CaPdAl9 in P63/mmc | r2SCAN | R(450 nm): 73 % | R(550 nm): 69 % | R(633 nm): 69 % | R(650 nm): 70 %
LaH(CN2) in P21/m | r2SCAN | energy above the convex hull: 0.0 meV per atom | cohesive energy: 5.58 eV/atom | crystallographic density Dx: 4.56 g/cm3
SrIn2Ge2 in P-3m1 | r2SCAN | unscreened Drude plasma energy: 1.58 eV | lowest of the three principal unscreened plasma energies: 1.12 eV | lowest plasmon frequency: 12.50 eV | total solar absorptance of an opaque surface: 52 % | daylight transmission at 10 nm thickness: 18 % | spectral width of the indefinite-permittivity range: 0.00 eV
TiNi3 intermetallic in P6_3/mmc | r2SCAN | C11: 363 GPa | C12: 151 GPa | C13: 123 GPa | C33: 402 GPa | C44: 68.8 GPa